Simulation summary

formula  space group  functional  mean Bader basin volume (Ca) [Å³]  mean Bader basin volume (Ni) [Å³]  mean Bader basin volume (Al) [Å³]  mean Bader basin volume (Sn) [Å³]
Ca-Ni-Al-Sn compound Ca2Ni4AlSn3  No. 115  r2SCAN meta-GGA  14.0  19.0  11.9  24.3